PuTa2Ru3 (P-3m1)
functional: r2SCAN meta-GGA
remark: the magnetic order is undecided
net moment: 0.8 μB per atom